Simulation summary

[HSEsol] BaAgAs in P6_3/mmc, neutral vacancy on the As sublattice (VAs), supercell of 24 atoms: theoretical gap between filled and empty levels = 0.000 eV